Calculated properties

r²SCAN gives a Se_C center (next to 6 Cr) in CCrGaTa (P-3m1) (1 of 8 replaced) a DOS near E_F (about ±0.4 eV) of 0.635 states/eV per atom.
HSEsol gives Sn3Cu2Ag (R-3c) a computed energy band gap of 0.00 eV.
GGA-PBEsol gives a (100)-oriented ordered Mg0.4Cd0.2Zn0.4Se surface (Imm2) (slab thickness = 6.2 Å) a valence band maximum below the vacuum level of 5.77 eV.
BEEF-vdW predicts that a (010)-oriented Mo3Ti surface (Immm) (slab thickness = 6.6 Å) has an electron work function of 4.82 eV.
rigid-ion Morse (force field) gives a (001)-oriented ordered Sn0.75Ge0.25O2 surface (Immm) (slab thickness = 10.0 Å) a surface energy γ of 1.86 J m-2.
r²SCAN predicts that Mn2Pd7Sn3 (I4/mmm) has a DOS near E_F (about ±0.4 eV) of 0.394 states/eV per atom, a spin polarization near the Fermi level of -5.82 % and a largest on-site spin moment of 4.283 μ_B.
GGA-PBEsol gives O8SiSn6 (F-43m) a bulk modulus of 42 GPa.
rev-vdW-DF2 gives a (101)-oriented AlW surface (P4/nmm) (slab thickness = 11.3 Å) an electron work function of 4.24 eV.
MACE-MPA-0 (machine-learned potential) predicts that Au4Cu5Ni (P4/mmm) has an average volume per atom of 14.4 Å^3/atom.
TM gives a (001)-oriented InPoRb surface (Cmcm) (slab thickness = 13.8 Å) a computed energy band gap of 0.48 eV.
HSE gives a (0001)-oriented Al2Ga2Rh3 surface (R-3m) (slab thickness = 13.5 Å) a computed energy band gap of 0.00 eV.
r²SCAN gives Hg substituting for Ga in LaPdGa (P-6m2) (1 in 12) a cell length a of 4.500 Å, a length of lattice vector c of 3.956 Å, a mean dopant–neighbour distance over the 3 closest atoms of 2.767 Å and a lattice volume change on a per-atom basis of 0.372 %.
r²SCAN predicts that CuInS2 (R3m) has a cell length a of 3.918 Å and a length of lattice vector c of 19.17 Å.
GGA-PBEsol predicts that Co3NiAu2Cu2N2 (Fmmm) has a DOS near E_F (about ±0.4 eV) of 0.785 states/eV per atom, a spin polarization near the Fermi level of -46.24 %, a largest on-site spin moment of 1.086 μ_B and an E_mix (ref. Ni2AuCuN and Co2AuCuN, both P4/mmm) of 3.998 meV/atom.
HSE12 predicts that ordered Al2SiSe0.5S0.5 (I-4) has a computed energy band gap of 1.87 eV.
HSE03 gives ordered In0.25Al0.75As0.5Sb0.5 (P3m1) (remark: doubtful: the gap is so narrow that the bands may be inverted) a m_e* of 0.14 mₑ.
r²SCAN predicts that a Si_P center (site 6 of 7) in ordered In0.625Al0.375P0.875As0.125 (R3m) (1 of 28 replaced) has a substitutional energy of 1.82 eV.
rVV10 predicts that ordered Hf0.75Ti0.25Br2.5I0.5 (Cm) (remark: doubtful) has an average volume per atom of 31.4 Å^3/atom.
r²SCAN predicts that Cs2Rb2Na8AsP3 (Fmm2) has a formation energy of -0.43 eV atom⁻¹.
HISS gives the (100) surface of RuPtNi2 (I-4m2) (3.6 Å film) (remark: doubtful: it includes the strain energy of another functional's geometry) a surface energy γ of 1.00 J m-2.
r²SCAN predicts that NbRhZr2 (P4/mmm) has an average volume per atom of 18.9 Å^3/atom.
LDA gives a W_Si center (next to 6 Co and 3 Ti) in CoSiTi (P31m) (1 of 9 replaced) a DOS near E_F (about ±0.4 eV) of 0.852 states/eV per atom.
GGA-PBEsol gives a Rb_Ba center in AuBaGe (P6_3/mmc) (with 5.56% rubidium) a DOS near E_F (about ±0.4 eV) of 0.721 states/eV per atom.
SevenNet-0 (machine-learned potential) gives Cd5OS4 (I-4m2) (remark: without LO-TO splitting) a top zone-centre optical mode of 320 cm⁻¹.
HLE17 gives a Se_As^{0} center in AsFrSe3 (P2_1) (30 atoms/cell) a net magnetic moment of the simulation cell (spin only) of 1.002 μ_B and a largest on-site spin moment of 0.246 μ_B.
HSE predicts that Pd3Se4 (C2/m) has a formation energy of -0.33 eV atom⁻¹.
r²SCAN predicts that a Nb_Zr center in InMn4Zr (F-43m) (1 of 4 replaced) has a DOS near E_F (about ±0.4 eV) of 0.577 states/eV per atom, a spin polarization near the Fermi level of -1.34 %, a net magnetic moment of the simulation cell (spin only) of 52.99 μ_B and a largest on-site spin moment of 3.747 μ_B.
r²SCAN predicts that ordered In0.25Al0.75As0.75Sb0.25 (R3m) has a computed energy band gap of 0.87 eV.
HISS gives a (100)-oriented ordered Hg0.6Zn0.4Te surface (I-4m2) (slab thickness = 8.9 Å) a computed energy band gap of 1.83 eV.
HSE gives a (100)-oriented BrCl5Rb2Ru surface (I4mm) (slab thickness = 10.6 Å) a largest on-site spin moment of 1.563 μ_B.
MACE-MPA-0 (machine-learned potential) predicts that a neutral Ge-on-Si antisite in Ge4Si (I41/amd) (50-atom cell, Si-rich) has an E_f of -0.04 eV.
GGA-PBEsol predicts that the (100) surface of NdCo2B2 (I4/mmm) (3.5 Å film) has a surface energy γ of 2.60 J m-2.